Calculated properties

C40 CrSi2, platinum incorporated on the silicon sublattice (Pt(Si)), site fraction 1/18
functional: LDA
net spin magnetic moment per cell: 0.000 Bohr magnetons
maximum site-projected spin moment: 0.000 Bohr magnetons

AgCl6CrRb2 in #148, bromine incorporated on the chlorine sublattice (Br(Cl)), site fraction 1/18
functional: mTASK
net spin magnetic moment per cell: 9 Bohr magnetons
maximum site-projected spin moment: 3.336 Bohr magnetons

InSiTe3 in P-31m, Bi substituting for Si, 16.7% Bi
functional: M06-SX
net spin magnetic moment per cell: 1 Bohr magnetons
maximum site-projected spin moment: 0.123 Bohr magnetons

AlGa5P3Sb3 in #25, neutral vacancy on the phosphorus sublattice (V(P)) (site 2 of 3), 24-atom simulation cell
functional: r2SCAN+D4
remark: doubtful
net spin magnetic moment per cell: 0.500 Bohr magnetons
maximum site-projected spin moment: 0.057 Bohr magnetons

moganite (O2Si), zinc incorporated on the silicon sublattice (Zn(Si)) (site 2 of 2), site fraction 1/18
functional: PBEsol+D3(BJ)+U
net spin magnetic moment per cell: 2 Bohr magnetons
maximum site-projected spin moment: 0.355 Bohr magnetons

Np4SO3 in Pm-3m, Br substituting for S, 1 in 4
functional: PBEsol
net spin magnetic moment per cell: 53.86 Bohr magnetons
maximum site-projected spin moment: 3.192 Bohr magnetons

CuAl2O4 in Fd-3m, Bi substituting for Cu, 1 in 4
functional: HSE06
net spin magnetic moment per cell: 2 Bohr magnetons
maximum site-projected spin moment: 0.791 Bohr magnetons

CsNbCl6 in R-3m, Ti substituting for Nb, 1 in 4
functional: r2SCAN+rVV10
net spin magnetic moment per cell: 1 Bohr magnetons
maximum site-projected spin moment: 0.118 Bohr magnetons

In4O8Sn in #12, neutral vacancy on the indium sublattice (V(In)) (4-fold site), 26-atom simulation cell
functional: optB86b-vdW
net spin magnetic moment per cell: 3.001 Bohr magnetons
maximum site-projected spin moment: 0.637 Bohr magnetons

AuCl2IRb4 in #10, neutral vacancy on the gold sublattice (V(Au)), 32-atom simulation cell
functional: LDA
remark: doubtful: the moment doesn't fit the electron count, so bands are partly filled on this k-mesh
net spin magnetic moment per cell: 0.715 Bohr magnetons
maximum site-projected spin moment: 0.067 Bohr magnetons

BrCsF6 in #166, tellurium incorporated on the bromine sublattice (Te(Br)), site fraction 1/4
functional: revTPSS
net spin magnetic moment per cell: 1 Bohr magnetons
maximum site-projected spin moment: 0.220 Bohr magnetons

ordered Ga0.5Al2.5N2P in #156, neutral vacancy on the nitrogen sublattice (V(N)) (site 1 of 4), 36-atom simulation cell
functional: r2SCAN+rVV10
remark: doubtful
net spin magnetic moment per cell: 0.354 Bohr magnetons
maximum site-projected spin moment: 0.017 Bohr magnetons

AlHLiO5P in #2, lead incorporated on the aluminum sublattice (Pb(Al)) (site 1 of 2), site fraction 1/4
functional: PBEsol
net spin magnetic moment per cell: 0.997 Bohr magnetons
maximum site-projected spin moment: 0.213 Bohr magnetons

Cl3FrTl2 in #139, neutral vacancy on the chlorine sublattice (V(Cl)) (next to 1 Fr and 5 Tl), 30-atom simulation cell
functional: PBEsol
net spin magnetic moment per cell: 1 Bohr magnetons
maximum site-projected spin moment: 0.167 Bohr magnetons

zinc-blende SZn, rhodium incorporated on the zinc sublattice (Rh(Zn)), 6.25% Rh substitution
functional: LDA
net spin magnetic moment per cell: 3 Bohr magnetons
maximum site-projected spin moment: 1.729 Bohr magnetons

CuF5Zn in #15, chlorine incorporated on the fluorine sublattice (Cl(F)) (site 1 of 3), site fraction 1/20
functional: LDA
remark: not the ground state
net spin magnetic moment per cell: 0.000 Bohr magnetons
maximum site-projected spin moment: 0.000 Bohr magnetons

α-Cl3Gd2N, neutral vacancy on the chlorine sublattice (V(Cl)) (8-fold site), 24-atom simulation cell
functional: mBEEF
remark: doubtful
net spin magnetic moment per cell: 57 Bohr magnetons

Ba2FeNbO6 in Fm-3m, neutral Nb vacancy, 40-atom cell
functional: PBEsol
remark: not the ground state; doubtful: the moment doesn't fit the electron count, so bands are partly filled on this k-mesh
net spin magnetic moment per cell: 14.33 Bohr magnetons
maximum site-projected spin moment: 3.164 Bohr magnetons

Ag3RbSe2 in #164, arsenic incorporated on the selenium sublattice (As(Se)), site fraction 1/12
functional: r²SCAN
remark: doubtful: the moment doesn't fit the electron count, so bands are partly filled on this k-mesh
net spin magnetic moment per cell: 0.845 Bohr magnetons
maximum site-projected spin moment: 0.235 Bohr magnetons

ordered Rb1.5Na0.5RuO4 in #164, fluorine incorporated on the oxygen sublattice (F(O)) (2-fold site), site fraction 1/24
functional: HSE06
net spin magnetic moment per cell: 11 Bohr magnetons
maximum site-projected spin moment: 0.938 Bohr magnetons

rock-salt CaO in Fm-3m, Br substituting for O, 1 in 16
functional: LDA
remark: doubtful
net spin magnetic moment per cell: 0.000 Bohr magnetons
maximum site-projected spin moment: 0.000 Bohr magnetons

NbNiO4 in #109, neutral vacancy on the oxygen sublattice (V(O)) (next to 1 Nb and 2 Ni), 36-atom simulation cell
functional: SOGGA11
net spin magnetic moment per cell: 7.952 Bohr magnetons
maximum site-projected spin moment: 1.221 Bohr magnetons

CsCr5Se8 in C2/m, neutral Cr vacancy (site 3 of 3), 28-atom cell
functional: PBEsol
remark: doubtful: it relaxed to a cell whose proportions differ from the given one's by over 8%
net spin magnetic moment per cell: 24 Bohr magnetons
maximum site-projected spin moment: 2.876 Bohr magnetons

MgO2 in #205, boron incorporated on the oxygen sublattice (B(O)), 6.25% B substitution
functional: vdW-DF-cx
net spin magnetic moment per cell: 1 Bohr magnetons
maximum site-projected spin moment: 0.127 Bohr magnetons